At the PET-OMat-S (machine-learned potential) level, Co4PtNi in P6/mmm shows an energy of formation of 0.01 eV/atom. At the r2SCAN+SOC level, a hafnium dopant on a zirconium site (next to 1 N) in Zr2Nb2CN in No. 99 (x_Hf = 12.5%) shows a density of states within about 0.4 eV of the Fermi level of 0.638 states/eV per atom.